{"formula": "beta-cristobalite silica", "sg": "I-42d", "case": "shear strain of +3% between the [110] and [001] directions", "xc": "N12", "energy relative to the unstrained cell [meV/atom]": 1.181, "shear stress [GPa]": 1.092}
{"formula": "Hf2ZrS2Se4", "sg": "C2/m", "case": "-2% biaxial strain in the (001) plane", "xc": "PET-OMat-S+D3(BJ) (machine-learned potential)", "energy relative to the unstrained cell [meV/atom]": 4.929, "mean in-plane stress, positive in tension [GPa]": -1.748}
{"formula": "Cu3Au-type Ni₃In", "case": "+2.4% [001] uniaxial strain", "xc": "MACE-MPA-0 (machine-learned potential)", "energy relative to the unstrained cell [meV/atom]": 2.898, "uniaxial stress, positive in tension [GPa]": 2.979}
{"formula": "La₄Se₃SCl₄", "sg": "Pm", "case": "+2.4% biaxial (001) strain at constant perpendicular cell length", "xc": "PET-OMat-S (machine-learned potential)", "energy relative to the unstrained cell [meV/atom]": 10.74, "mean in-plane stress, positive in tension [GPa]": 2.603}
{"formula": "barium aluminate", "sg": "P6₃22", "case": "+3% [0001] uniaxial strain", "xc": "rigid-ion Morse (force field)", "energy relative to the unstrained cell [meV/atom]": 6.867, "uniaxial stress, positive in tension [GPa]": 4.987}
{"formula": "AlSiP", "sg": "P3m1", "case": "(0001)-plane biaxial strain: -3%", "xc": "r2SCAN", "energy relative to the unstrained cell [meV/atom]": 25.47, "mean in-plane stress, positive in tension [GPa]": -6.903}
{"formula": "α-tungsten diphosphide", "case": "(100)-plane biaxial strain: -1.5%", "xc": "PET-OMat-S (machine-learned potential)", "energy relative to the unstrained cell [meV/atom]": 6.734, "mean in-plane stress, positive in tension [GPa]": -4.941}
{"formula": "beryllium peroxide", "sg": "Pa-3", "case": "+2% biaxial (001) strain at constant perpendicular cell length", "xc": "rMS-RPBEl", "energy relative to the unstrained cell [meV/atom]": 6.261, "mean in-plane stress, positive in tension [GPa]": 7.915}
{"formula": "ScInAl2N4", "sg": "P2/m", "case": "+2% biaxial strain in the (001) plane", "xc": "PBEsol", "energy relative to the unstrained cell [meV/atom]": 12.34, "mean in-plane stress, positive in tension [GPa]": 9.759}
{"formula": "magnesium tantalate", "sg": "P4₂/mnm", "case": "+1.6% [110] uniaxial strain", "xc": "rMS-RPBEl", "energy relative to the unstrained cell [meV/atom]": 2.865, "uniaxial stress, positive in tension [GPa]": 5.183}
{"formula": "SrHgSi", "sg": "P6₃/mmc", "case": "uniaxially strained by +2.4% along [0001], zero transverse strain", "xc": "PBEsol", "energy relative to the unstrained cell [meV/atom]": 2.601, "uniaxial stress, positive in tension [GPa]": 1.197}
{"formula": "GeSi₂C₃", "sg": "Cm", "case": "+2% biaxial (001) strain at constant perpendicular cell length", "xc": "PET-OMat-S (machine-learned potential)", "energy relative to the unstrained cell [meV/atom]": 12.79, "mean in-plane stress, positive in tension [GPa]": 8.505}
{"formula": "silver aluminum sulfide", "sg": "P3m1", "case": "(11-20)-plane biaxial strain: -2.4%", "xc": "PBEsol", "energy relative to the unstrained cell [meV/atom]": 11.66, "mean in-plane stress, positive in tension [GPa]": -4.321}
{"formula": "KAgF2", "sg": "P63/mmc", "case": "+1.5% biaxial strain in the (11-20) plane", "xc": "vdW-DF-cx", "energy relative to the unstrained cell [meV/atom]": 1.377, "mean in-plane stress, positive in tension [GPa]": 0.903}
{"formula": "Ag₂HgSnS₃Se", "sg": "Cm", "case": "-1% [010] uniaxial strain", "xc": "AM05", "energy relative to the unstrained cell [meV/atom]": 0.353, "uniaxial stress, positive in tension [GPa]": -0.437}
{"formula": "Ag₂In₂Se₃S", "sg": "Pm", "case": "-1% [010] uniaxial strain", "xc": "HSE06", "energy relative to the unstrained cell [meV/atom]": 0.374, "uniaxial stress, positive in tension [GPa]": -0.423}
{"formula": "Mg2SnGeN4", "sg": "Pmn21", "case": "-1% uniaxial strain along [100]", "xc": "PBEsol", "energy relative to the unstrained cell [meV/atom]": 0.940, "uniaxial stress, positive in tension [GPa]": -2.369}
{"formula": "lithium stannate", "sg": "Cmmm", "case": "+2.4% [100] uniaxial strain", "xc": "r2SCAN", "energy relative to the unstrained cell [meV/atom]": 4.407, "uniaxial stress, positive in tension [GPa]": 5.498}
{"formula": "Mg₂Hg₂Se₃Te", "sg": "P3m1", "case": "+2% biaxial (0001) strain at constant perpendicular cell length", "xc": "PBEsol", "energy relative to the unstrained cell [meV/atom]": 7.206, "mean in-plane stress, positive in tension [GPa]": 1.904}
{"formula": "InGa₆P₅As₂", "sg": "R3m", "case": "-1.5% [11-20] uniaxial strain", "xc": "PBEsol", "energy relative to the unstrained cell [meV/atom]": 1.857, "uniaxial stress, positive in tension [GPa]": -1.857}
{"formula": "BaBiO₂I", "sg": "I4mm", "case": "shear strain of +2.25% between the [100] and [001] directions", "xc": "SevenNet-0 (machine-learned potential)", "energy relative to the unstrained cell [meV/atom]": -0.050, "shear stress [GPa]": -0.023}
{"formula": "zirconium germanate", "sg": "Cmmm", "case": "+1.5% biaxial (001) strain at constant perpendicular cell length", "xc": "SG4", "energy relative to the unstrained cell [meV/atom]": 6.332, "mean in-plane stress, positive in tension [GPa]": 6.351}
{"formula": "chalcopyrite zinc silicon nitride", "case": "(001)-plane biaxial strain: -1%", "xc": "r2SCAN", "energy relative to the unstrained cell [meV/atom]": 1.987, "mean in-plane stress, positive in tension [GPa]": -3.040}
{"formula": "LiSrP", "sg": "P-6m2", "case": "+2.4% biaxial strain in the (11-20) plane", "xc": "SG4", "energy relative to the unstrained cell [meV/atom]": 7.536, "mean in-plane stress, positive in tension [GPa]": 2.294}
{"formula": "arsenic triselenide", "sg": "P-3m1", "case": "+2.4% biaxial (0001) strain at constant perpendicular cell length", "xc": "optB86b-vdW", "energy relative to the unstrained cell [meV/atom]": 10.21, "mean in-plane stress, positive in tension [GPa]": 2.823}
{"formula": "Co₂AlGe₂", "sg": "P-3m1", "case": "(0001)-plane biaxial strain: -1%", "xc": "PET-OMat-S (machine-learned potential)", "energy relative to the unstrained cell [meV/atom]": 2.119, "mean in-plane stress, positive in tension [GPa]": -2.524}
{"formula": "zircon-type hafnium silicate", "case": "+2% biaxial (100) strain at constant perpendicular cell length", "xc": "WC", "energy relative to the unstrained cell [meV/atom]": 15.63, "mean in-plane stress, positive in tension [GPa]": 11.14}
{"formula": "InAl3P4", "sg": "P3m1", "case": "+4.5% shear strain between [0001] and [1-100]", "xc": "r2SCAN", "energy relative to the unstrained cell [meV/atom]": 5.033, "shear stress [GPa]": 1.644}
{"formula": "FePd", "sg": "I41/amd", "case": "+1% biaxial strain in the (001) plane, other dimensions held", "xc": "MEAM (force field)", "energy relative to the unstrained cell [meV/atom]": 2.729, "mean in-plane stress, positive in tension [GPa]": 3.145}
{"formula": "GaAl₃P₂Sb₂", "sg": "R3m", "case": "shear strain of +1.2% between the [11-20] and [1-100] directions", "xc": "PBEsol", "energy relative to the unstrained cell [meV/atom]": 0.229, "shear stress [GPa]": 0.321}
{"formula": "Sr₄Ti₃O₁₀", "sg": "I4/mmm", "case": "(001)-plane biaxial strain: -1%", "xc": "AM05", "energy relative to the unstrained cell [meV/atom]": 2.806, "mean in-plane stress, positive in tension [GPa]": -3.390}
{"formula": "InSiS3", "sg": "P-31m", "case": "+0.5% biaxial strain in the (0001) plane", "xc": "rVV10", "energy relative to the unstrained cell [meV/atom]": 0.463, "mean in-plane stress, positive in tension [GPa]": 0.698}